First-principles data

GeBi₂Te₄/WSe₂ bilayer by r²SCAN+rVV10 with HSE06 band edges => conduction-band offset (GeBi₂Te₄ minus WSe₂) -1.244 eV
Bi₃CuO₆ (bismuth copper oxide) (space group P2/m) by GW (G₀W₀@r²SCAN) => calculated direct gap Eg^dir 1.48 eV, quasiparticle weight at the valence band maximum 0.72, Z factor at the conduction band edge 0.69, calculated band gap in the presence of spin-orbit coupling 1.33 eV, calculated lowest direct bandgap including spin-orbit interaction 1.46 eV